r2SCAN meta-GGA gives an O atom (bonded to 1 In and 2 Ga; to 1 In, 1 Ga and 1 Zn without the defect; 3.94 Å from the defect) at interstitial H (charge -1; as a hydroxyl; nearest metals Ga at 2.4 Å, Zn at 2.7 Å, In at 2.7 Å, Ga at 2.9 Å and Ga at 3.0 Å) in InGaZnO4 (amorphous) (remark: not checked against measurements; a learned potential made the glass; metals trap two of the electrons, and in HSE06 such forms are almost never as stable as charge +1; includes a lasting rearrangement of the glass; without the cell's charged background, about 0.2 eV higher per unit of positive charge; with the core hole its sign may differ) an initial-state O 1s binding-energy shift (relative to its element's mean in the defect-free film) of 0.26 eV and an initial-state O 1s binding-energy shift (relative to the same atom without the defect) of 0.44 eV.